Simulation summary

InGa₅PAs₅ in Cm; PBE; shortest P–neighbor distance in the first coordination shell 2.404 Å; maximum first-shell bond length around phosphorus 2.564 Å
In₂Al₅AsSb₄P₂ in Cm; PBEsol; shortest P–neighbor distance in the first coordination shell 2.394 Å; maximum first-shell bond length around phosphorus 2.583 Å
Sr2CP2Cl2 in C2/m; PBE; shortest P–neighbor distance in the first coordination shell 1.645 Å; maximum first-shell bond length around phosphorus 1.645 Å
Mn₂P₂S₃Se₃ in Cm; rev-vdW-DF2; shortest P–neighbor distance in the first coordination shell 2.048 Å; maximum first-shell bond length around phosphorus 2.224 Å
gallium aluminum phosphide Ga₃Al₂P₅ in Cm; LDA; shortest P–neighbor distance in the first coordination shell 2.339 Å; maximum first-shell bond length around phosphorus 2.354 Å
Ni2PAsSe6 in Cm; rev-vdW-DF2; shortest P–neighbor distance in the first coordination shell 2.266 Å; maximum first-shell bond length around phosphorus 2.446 Å
Hf₂P₃I₃ in Pm; PBE+D3(BJ); shortest P–neighbor distance in the first coordination shell 2.201 Å; maximum first-shell bond length around phosphorus 2.214 Å
Ga₄N₂PAs in Pm; PBEsol; shortest P–neighbor distance in the first coordination shell 2.251 Å; maximum first-shell bond length around phosphorus 2.382 Å